{"formula": "CaGaAlSi", "sg": "P-3m1", "xc": "DFT-r2SCAN", "shear elastic modulus [GPa]": 40, "modulus of elasticity [GPa]": 98}